Calculated properties

- LaAgCdAs2 in P3m1, no. 156: TASK orientationally averaged effective hole mass (harmonic average) 0.243 m_e
- HgRhF6 in R-3: r2SCAN volume per atom 14 Å^3/atom